Computed values

rev-vdW-DF2 run on clean (-111) surface of ZrO2 in the monoclinic phase, band of the Mo-O stretch of O bonded to Mo and Zr (the lower in wavenumber of 2 such; one mode per cell) at the reacting site after the step MoO2Cl2 → MoO2Cl* + Cl*, cell area 1.3 nm² (remark: the product may have lower forms) finished: mean bond length ⟨r⟩ of the stretching bonds = 1.769 Å
HSE06-D3(BJ)//r2SCAN+rVV10 run on hydroxylated monoclinic-phase HfO2(-111) at 2.3 terminal plus 2.3 bridging OH per nm², reaction OH* + NH3 → NH2* + H2O (surface group's replacement), 1.31 nm² supercell finished: theoretical thin-slab band gap including surface states before the reaction = 5.93 eV, highest occupied level of the slab relative to the vacuum level before the reaction = -7.76 eV, slab LUMO energy relative to vacuum before the reaction step = -1.83 eV, theoretical E_LUMO − E_HOMO of the thin slab after the step (surface states counted, any volatile product removed) = 4.71 eV, slab HOMO energy vs. vacuum after reaction (any gas-phase product removed) = -6.27 eV, E_LUMO of the reacted slab vs. vacuum (any gas-phase product removed) = -1.56 eV
HSE06 on r2SCAN geometries run on amorphous Ga-Zn oxide (Ga:Zn = 1:5), O atom (bonded to 3 Zn at 1.88 to 1.90 Å), defect-free, quenched sample 5 (remark: such values missed their lab check; a learned potential made the glass) finished: ¹⁷O C_Q = 3.99 MHz
HSE06 on r2SCAN geometries run on In-Ga-Zn oxide (amorphous, 1:4:1 metal atomic ratio), O atom (neighbours Ga at 1.83 Å (which has 4 O), Ga at 1.85 Å (4 O), In at 2.24 Å (5 O); 2.34 Å from the defect) at an O vacancy (charge +2; the missing O was bonded to 2 Ga and 1 Zn; nearest metals Ga at 2.1 Å, Ga at 2.4 Å, Ga at 2.8 Å, Ga at 3.0 Å and Zn at 3.2 Å) (remark: such values missed their lab check; a learned potential made the glass) finished: ¹⁷O C_Q = 6.37 MHz, asymmetry parameter η of the electric field gradient tensor = 0.14
r²SCAN run on amorphous oxide of In and Ga in the atomic ratio 1:5, O atom (neighbours Ga at 1.84 Å (which has 4 O), Ga at 1.98 Å (3 O), In at 2.22 Å (6 O); 3.14 Å from the defect) at an O vacancy (charge 0; the missing O was bonded to 1 In and 2 Ga; nearest metals In at 1.8 Å, Ga at 1.8 Å, Ga at 3.0 Å, Ga at 3.1 Å and Ga at 3.5 Å) (remark: not checked against measurements; a learned potential made the glass; with the core hole its sign may differ) finished: initial-state O 1s core-level shift (CLS) from the mean O binding energy in the defect-free film = -0.08 eV, initial-state O 1s core-level binding energy shift relative to the same atom in the defect-free structure = -0.57 eV
HSE06 run on Si_3≡Si• near SiO2 on Si0.75Ge0.25(001) strained to the Si lattice, 0.8 Å into the Si0.75Ge0.25 from interface 2, total charge +1, reaction: Si-F → bare Si + F in a nearby bond (remark: one path at one site in one model; not checked against measurements) finished: transition-state energy relative to the neutral passivated site and a hole at the Si0.75Ge0.25 valence-band maximum = 2.77 eV
r2SCAN ΔSCF on HSE06 geometries run on SiO2 on 4H-SiC(11-20), C atom (bonded to 3 Si at 1.78 to 1.79 Å; 2.1 Å from the defect's centre; 3.5 Å into the 4H-SiC from the interface) at a Si vacancy (charge -3; spin moment 1 μB; 5.3 Å into the 4H-SiC from the interface) in a stack (remark: atoms' shifts narrowly missed their lab check; one small model of the interface; the mean of any spin-split line) finished: EB(C 1s, with defect) − EB(C 1s, same atom without defect) = -3.10 eV
optB88-vdW//rev-vdW-DF2 run on AlH(CH3)2* dissociation into Al(CH3)2* and H* on Al-terminated Al3Ti(110) with 8.6 preadsorbed Br atoms per nm², surface cell area 1.4 nm² (remark: the same calculation in rev-vdW-DF2 missed its lab check on clean surfaces' barriers; the layer has a lower arrangement that the search missed; the surface itself rearranges; counts from the reactant's rearranged layer; may include a further rebuilding of the surface; a lower path, on which other bonds change too, may exist; it binds differently on the clean surface) finished: difference in gas-referenced transition-state energy between the covered and clean surfaces (covered − clean) = 0.44 eV
HSE06 ΔSCF on r2SCAN geometries run on amorphous oxide of In and Zn in the atomic ratio 1:5, Zn atom (neighbours O at 1.90, 1.99, 2.03 and 2.06 Å; nearest metal Zn at 2.68 Å; 2.35 Å from the defect) at interstitial H (charge +1; as a hydroxyl; nearest metals Zn at 2.3 Å, Zn at 2.4 Å, In at 2.5 Å, In at 2.7 Å and Zn at 2.9 Å) (remark: not checked against measurements; a learned potential made the glass; without the cell's charged background, about 0.2 eV higher per unit of positive charge) finished: Zn 2p binding energy relative to the average for zinc in the defect-free film = 0.27 eV
rev-vdW-DF2 run on loss of one CH3CH(CH2)CH3 ligand from Al(CH3CH(CH2)CH3)2Cl* to form Al(CH3CH(CH2)CH3)Cl* and CH3CH(CH2)CH3* on aluminum-terminated NiAl(100) finished: breaking Al-C bond distance at the TS = 2.44 Å, abs(ν_imag) at the TS, rigid slab = 102 cm^-1, total net Bader charge of the adsorbed species in the TS geometry = -1.14 e, ZPE(TS) − ZPE(reactant state) = 0.04 eV
PBEsol (partly with r2SCAN force constants) + T-matrix and Boltzmann transport run on cubic diamond (carbon), substitutional tungsten atom, defect charge +2, W in a relaxed off-site position, scattering by free carriers excluded, 1e20 defects per cm³ (remark: the same calculation in r2SCAN missed its lab check on dopants that give free carriers; from a small supercell, whose images affect the defect strongly) finished: mean phonon-defect scattering rate at 4 THz (mass perturbation only) = 30 ns⁻¹, mean phonon-defect scattering rate at 6 THz (mass perturbation only) = 1500 ns⁻¹, mean phonon-defect scattering rate at 8 THz (mass perturbation only) = 210 ns⁻¹, mean phonon-defect scattering rate at 12 THz (mass perturbation only) = 71 ns⁻¹, mean phonon-defect scattering rate at 16 THz (mass perturbation only) = 54 ns⁻¹, mean phonon-defect scattering rate at 24 THz (mass perturbation only) = 80 ns⁻¹
HSE06-D3(BJ)//r2SCAN+rVV10 run on (101)-oriented alpha-cristobalite SiO2 with a silanol number of 4.9 OH/nm2 (all single silanols), reaction OH* + phenol → OPh* + H2O (surface group's replacement), 1.63 nm² supercell (remark: not checked against measurements) finished: Ea (from the adsorbed state) = 1.62 eV, ETS relative to the separated reactants = 0.61 eV, backward activation energy from the adsorbed product complex = 1.14 eV
ωB97M-V/SMD//B3LYP-D4 run on the aqueous cleavage of the Ti-O bond of Ti(OSiH3)2(OH)-OSiH3 (a cluster model of a silicate of Ti) by H3PO4, 3 further explicit waters, etchant at 1 mol/L, an alternative to the lowest path found, a path on which the metal first binds the new group (remark: this method missed its lab check; rough, as a constrained structure stands in for a saddle; the metal has fewer neighbors than in many solids, so may react far more easily than its film; the metal may hold too few waters; ωB97M-V's barriers on metals are below measured ones; forms with a further bridge, which can be much lower, were left out) finished: Gibbs free energy barrier at 25 °C (largest rise from the reactants or any preceding minimum) = 53.0 kJ/mol
optB86b-vdW run on HfSSe (S-Hf-Se from the top) on HfS2 halfway between AbC AbC and AbC BcA stacking, stacking listed bottom to top, anions in uppercase, layers strained to a common in-plane lattice constant (remark: not checked against measurements) finished: dipole potential step (upper vacuum relative to lower vacuum) = 10.7 mV
optB88-vdW//rev-vdW-DF2 run on decomposition of MoOCl* into MoO* and Cl* over the Mo/Si-terminated (110) facet of MoSi2 in its tetragonal phase (remark: the same calculation in rev-vdW-DF2 missed its lab check) finished: transition-state energy relative to the adsorbed reactant = 1.82 eV
LAK on r2SCAN geometries run on amorphous oxide of In and Ga in the atomic ratio 1:2, Ga atom (bonded to 4 O; 3.88 Å from the defect) at an O vacancy holding two H (charge 0; as two H on metals; the missing O was bonded to 1 In and 2 Ga; nearest metals Ga at 2.0 Å, Ga at 2.2 Å, In at 2.3 Å, Ga at 2.8 Å and Ga at 3.5 Å) (remark: such values missed their lab check; a learned potential made the glass) finished: nuclear quadrupole coupling constant C_Q of ⁷¹Ga = 11.2 MHz
RPBE//rev-vdW-DF2 run on the reaction SiHCl3* → SiCl3* + H* on Si-terminated C54-TiSi2(111) precovered with 3.7 N(CH3)2 per nm², 1.36 nm² cell (remark: the barrier may be too high, as the path starts above the reactants' lowest state; the layer rearranges into a higher form than its reference, and a lower one may exist; DFT didn't follow the whole path; the reactant is unbound in this method, so this means little) finished: transition-state energy relative to the adsorbed reactant = 1.91 eV
HSE06 on r2SCAN geometries run on In-Ga-Zn oxide (amorphous, 1:3:2 metal atomic ratio), O atom (bonded to 3 Ga; 2.18 Å from the defect) at interstitial H (charge -1; as a hydroxyl; nearest metals Ga at 2.4 Å, Zn at 2.4 Å, In at 2.7 Å, Ga at 3.0 Å and Ga at 3.0 Å) (remark: such values missed their lab check; a learned potential made the glass; metals trap two of the electrons, and in HSE06 such forms are almost never as stable as charge +1) finished: ¹⁷O C_Q = 5.23 MHz
HSE06 run on near-interface H interstitial at Al2O3 on In0.5Ga0.5As(110), 0.1 Å into the In0.5Ga0.5As from interface 2, the lower (110) face of In0.5Ga0.5As against Al2O3, bonded to 1 As at charge +1, bonded to 1 Ga at charge -1 (remark: one site in one model; its depth differs with its charge; this method missed its lab check) finished: spacing of the (q/q−1) and (q+1/q) charge transition levels, U_eff = ε(q/q−1) − ε(q+1/q), at q = 0 = -1.16 eV
HSE06 on r2SCAN geometries run on interstitial Ag in amorphous Al3O3N, net charge +1, Fermi energy at midgap, cell average over ground-state sites (remark: not checked against measurements; a learned potential made the glass) finished: solution energy referenced to the isolated Ag atom = -0.84 eV
a collision-limit estimate on PBE0-D3(BJ) run on gas-phase reaction Cu(nacnac)(CNMe) → Cu(nacnac) + CNMe, CNMe: methyl isocyanide, nacnac: N,N'-dimethyl-2,4-pentanediiminato (remark: not checked against measurements) finished: log₁₀ of the upper-bound high-pressure-limit rate coefficient in s⁻¹ at 200 °C = 1.0
PW6B95-D3(BJ)//ωB97X-D3(BJ) run on the reactant complex of the gas-phase protolysis Rh(OH)2Cl + H2O → Rh(OH)3 + HCl, singlet (remark: not checked against measurements) finished: H − H(separated reactants) at 298 K = -63.9 kJ/mol
LC-ωPBE-D3(BJ)/SMD//B3LYP-D4 run on cleavage of the Si–C bond in Si(OH)2F-CH3, a molecular model of low-k organosilicate glass, by the NH2O⁻ ion in water, with 3 extra explicit water molecules and 1 M etchant, via an associative route other than the lowest route identified (remark: this method missed its lab check) finished: Gibbs free energy barrier at 25 °C (largest rise from the reactants or any preceding minimum) = 155.1 kJ/mol
ωB97X-D3(BJ) run on encounter complex of the gas-phase protolysis Ta(N(CH3)2)5 + N2H4 → Ta(N(CH3)2)4(NH2NH) + HN(CH3)2, singlet state finished: distance between the H and N atoms that become bonded in the reaction = 2.37 Å, MBO(H–N) for the bond formed during the reaction = 0.00